Calculated properties

r2SCAN+U+rVV10 predicts that triclinic GeMn2O12Si4 (#1) has a ρ of 3.59 g/cm3 and an E_hull (compound itself excluded from the hull) of 65 meV per atom.
r2SCAN gives orthorhombic CuSe2 (copper diselenide) (#58) a ρ of 6.28 g/cm3, an E_hull (compound itself excluded from the hull) of 3 meV per atom, a cohesive energy of the solid of 3.12 eV per atom and a DOS at the Fermi level of 0.46 per eV per atom.
r2SCAN predicts that monoclinic MoO8Sb2 (#4) has a ρ of 5.99 g/cm3, an E_hull (compound itself excluded from the hull) of 24 meV per atom and a cohesive energy of the solid of 4.67 eV per atom.
r2SCAN gives cubic Laves phase Co2Y (#227) a ρ of 7.44 g/cm3, an E_hull (compound itself excluded from the hull) of 51 meV per atom, a cohesive energy of the solid of 4.61 eV per atom and a DOS at the Fermi level of 1.05 per eV per atom.
r2SCAN+rVV10 gives orthorhombic indium vanadium iodide InVI3 (#63) a ρ of 5.43 g/cm3, an E_hull (compound itself excluded from the hull) of 39 meV per atom and a cohesive energy of the solid of 3.04 eV per atom.
r2SCAN gives monoclinic gallium zirconium oxide Ga31ZrO48 (#8) a ρ of 5.88 g/cm3, an E_hull (compound itself excluded from the hull) of 38 meV per atom, a cohesive energy of the solid of 4.98 eV per atom and a DOS at the Fermi level of 0.02 per eV per atom.
r2SCAN+rVV10 gives monoclinic BrF2In (#9) a ρ of 5.23 g/cm3, an E_hull (compound itself excluded from the hull) of 92 meV per atom and a cohesive energy of the solid of 3.59 eV per atom.
r2SCAN predicts that rhombohedral CN4Ti5 (#166) has a ρ of 5.31 g/cm3, an E_hull (compound itself excluded from the hull) of 11 meV per atom, a cohesive energy of the solid of 6.78 eV per atom and a DOS at the Fermi level of 0.39 per eV per atom.
r2SCAN+U gives monoclinic lanthanum nickel gallium oxide La2NiGaO6 (#12) a ρ of 7.15 g/cm3 and an E_hull (compound itself excluded from the hull) of 27 meV per atom.
r2SCAN+rVV10 gives KYHfTiO6 (P21/c) a ρ of 5.75 g/cm3, an E_hull (compound itself excluded from the hull) of 35 meV per atom and a cohesive energy of the solid of 6.86 eV per atom.
r2SCAN predicts that cubic manganese nickel silicide Mn4Ni7Si6 (#229) has a ρ of 6.43 g/cm3, an E_hull (compound itself excluded from the hull) of 62 meV per atom, a cohesive energy of the solid of 4.78 eV per atom and a DOS at the Fermi level of 0.31 per eV per atom.
r2SCAN gives hexagonal Hf3N32Si21 (#174) a ρ of 4.33 g/cm3, an E_hull (compound itself excluded from the hull) of 62 meV per atom and a cohesive energy of the solid of 6.12 eV per atom.
r2SCAN gives tetragonal Al3F11H4Rb6 (#111) a ρ of 3.10 g/cm3 and a cohesive energy of the solid of 4.08 eV per atom.
r2SCAN predicts that Hf5SnSb3 (P63/mcm) has a ρ of 11.82 g/cm3, a cohesive energy of the solid of 5.24 eV per atom and a DOS at the Fermi level of 0.583 per eV per atom.
r2SCAN gives orthorhombic CuMoO4 (cupric molybdate) (#63) a ρ of 4.76 g/cm3, an E_hull (compound itself excluded from the hull) of 35 meV per atom and a cohesive energy of the solid of 5.10 eV per atom.
r2SCAN gives trigonal Mg-Pd-Pb compound MgPd2Pb2 (#164) a ρ of 10.04 g/cm3, an E_hull (compound itself excluded from the hull) of 64 meV per atom, a cohesive energy of the solid of 3.46 eV per atom and a DOS at the Fermi level of 0.42 per eV per atom.